Cu₂TiN₂ [P3̄m1] by HSE => volume 10.2 A^3/atom